Simulation summary

tetragonal chalcocite (Cu2S), electron carriers / HSE06+SOC / highest power factor over relaxation time (with a coefficient of at least 100 microvolt per K, 600 K): 14 ×10¹⁰ W/(m K² s)
Br4Cs2O2U [P2_1/c], mobile holes (h⁺) / r²SCAN+SOC (remark: The holes are so heavy that they may hop rather than move in bands, which the calculation assumes) / highest power factor over relaxation time (600 K): 2.9 ×10¹⁰ W/(m K² s)
Ca3O7Sn2 [Cmcm], mobile holes (h⁺) / HSE06+SOC / highest power factor over relaxation time (300 K): 7.0 ×10¹⁰ W/(m K² s) / highest power factor over relaxation time (600 K): 15 ×10¹⁰ W/(m K² s) / highest power factor over relaxation time (900 K): 21 ×10¹⁰ W/(m K² s)
Zn5Se4S [P3m1], holes / HSE06+SOC / highest power factor over relaxation time (300 K): 3.0 ×10¹⁰ W/(m K² s) / highest power factor over relaxation time (600 K): 12 ×10¹⁰ W/(m K² s) / highest power factor over relaxation time (900 K): 25 ×10¹⁰ W/(m K² s)
sulvanite-type Cu3Se4V, electron carriers / HSE06+SOC / highest power factor over relaxation time (300 K): 17 ×10¹⁰ W/(m K² s) / highest power factor over relaxation time (600 K): 33 ×10¹⁰ W/(m K² s) / highest power factor over relaxation time (900 K): 41 ×10¹⁰ W/(m K² s)
LuCuO2 [P63/mmc], electrons / r²SCAN+SOC / highest power factor over relaxation time (600 K): 27 ×10¹⁰ W/(m K² s)
CdSe [R3m], mobile holes (h⁺) / r²SCAN+SOC (remark: The undoped crystal's own electrons and holes change the coefficient by 10 μV/K or more up to 10¹⁸ per cm³ at 900 K, and the second set's often at heavier doping and lower temperature too. Those values hang on the gap, and on giving electrons and holes the same relaxation time. r2SCAN usually makes a gap too narrow. HSE06 gives these bands a gap of 1.44 eV) / highest power factor over relaxation time (with a coefficient of at least 100 microvolt per K, 600 K): 16 ×10¹⁰ W/(m K² s)
CdC6O4Cl2·3H2O [C2/c], electron carriers / HSE06+SOC / highest power factor over relaxation time (600 K): 5.9 ×10¹⁰ W/(m K² s)
AlInS5Sr2 [Cmc2_1], electron carriers / HSE06+SOC / highest power factor over relaxation time (600 K): 25 ×10¹⁰ W/(m K² s)
Ca4Nb2O9 [P2_1/c], electron carriers / HSE06+SOC / highest power factor over relaxation time (900 K): 23 ×10¹⁰ W/(m K² s)
Sb4S3 [R-3m], holes / HSE06+SOC / highest power factor over relaxation time (300 K): 1.8 ×10¹⁰ W/(m K² s) / highest power factor over relaxation time (600 K): 3.8 ×10¹⁰ W/(m K² s) / highest power factor over relaxation time (900 K): 3.3 ×10¹⁰ W/(m K² s)
MgSb4Se7 [C2/m], electron carriers / r²SCAN+SOC (remark: The undoped crystal's own electrons and holes change the coefficient by 10 μV/K or more up to 10¹⁸ per cm³ at 600 K and up to 10¹⁹ at 900 K, and the second set's often at heavier doping and lower temperature too. Those values hang on the gap, and on giving electrons and holes the same relaxation time. r2SCAN usually makes a gap too narrow. HSE06 gives these bands a gap of 0.57 eV) / highest power factor over relaxation time (600 K): 16 ×10¹⁰ W/(m K² s)
NiTaTe5 [Cmcm], electron carriers / HSE06+SOC / highest power factor over relaxation time (600 K): 0.38 ×10¹⁰ W/(m K² s) / highest power factor over relaxation time (900 K): 0.58 ×10¹⁰ W/(m K² s)
As3Rb2 [Fmmm], electron carriers / HSE06+SOC / highest power factor over relaxation time (300 K): 12 ×10¹⁰ W/(m K² s) / highest power factor over relaxation time (600 K): 26 ×10¹⁰ W/(m K² s) / highest power factor over relaxation time (900 K): 35 ×10¹⁰ W/(m K² s)
Ca3P2 [C2/m], holes / r²SCAN+SOC / highest power factor over relaxation time (600 K): 15 ×10¹⁰ W/(m K² s) / highest power factor over relaxation time (900 K): 19 ×10¹⁰ W/(m K² s)
C5H6BiCl4N [Cc], electrons / HSE06+SOC / highest power factor over relaxation time (900 K): 9.9 ×10¹⁰ W/(m K² s)
Ge2Sb2Se5 [P-3m1], mobile holes (h⁺) / HSE06+SOC / highest power factor over relaxation time (with a coefficient of at least 100 microvolt per K, 300 K): 13 ×10¹⁰ W/(m K² s)
Se4Te2W3 [P-6m2], electron carriers / HSE06+SOC / highest power factor over relaxation time (300 K): 11 ×10¹⁰ W/(m K² s) / highest power factor over relaxation time (600 K): 29 ×10¹⁰ W/(m K² s) / highest power factor over relaxation time (900 K): 50 ×10¹⁰ W/(m K² s)
SrCa2PN [P4/mmm], holes / HSE06+SOC / highest power factor over relaxation time (300 K): 5.2 ×10¹⁰ W/(m K² s) / highest power factor over relaxation time (600 K): 17 ×10¹⁰ W/(m K² s) / highest power factor over relaxation time (900 K): 33 ×10¹⁰ W/(m K² s)
Ge4As2Te7 [R-3m], electrons / r²SCAN+SOC (remark: The undoped crystal's own electrons and holes change the coefficient by 10 μV/K or more up to 10¹⁹ per cm³ at 300 K, up to 10²⁰ at 600 K and up to 10²⁰ at 900 K, and the second set's often at heavier doping and lower temperature too. Those values, of which some even have their sign reversed, hang on the gap, and on giving electrons and holes the same relaxation time. r2SCAN can close a real gap) / highest power factor over relaxation time (300 K): 19 ×10¹⁰ W/(m K² s)
Mo2S2Se4W [P3m1], electron carriers / HSE06+SOC / highest power factor over relaxation time (300 K): 6.3 ×10¹⁰ W/(m K² s) / highest power factor over relaxation time (600 K): 18 ×10¹⁰ W/(m K² s) / highest power factor over relaxation time (900 K): 31 ×10¹⁰ W/(m K² s)
Cu2HgSe4Si [I-42m], mobile holes (h⁺) / HSE06+SOC / highest power factor over relaxation time (300 K): 11 ×10¹⁰ W/(m K² s) / highest power factor over relaxation time (600 K): 40 ×10¹⁰ W/(m K² s) / highest power factor over relaxation time (900 K): 68 ×10¹⁰ W/(m K² s)
AgIn3As2S2 [P-4m2], holes / HSE06+SOC / highest power factor over relaxation time (300 K): 7.8 ×10¹⁰ W/(m K² s) / highest power factor over relaxation time (600 K): 22 ×10¹⁰ W/(m K² s) / highest power factor over relaxation time (900 K): 39 ×10¹⁰ W/(m K² s)
GeS7Sb4 [P2_1/m], mobile holes (h⁺) / HSE06+SOC / highest power factor over relaxation time (with a coefficient of at least 100 microvolt per K, 300 K): 5.7 ×10¹⁰ W/(m K² s)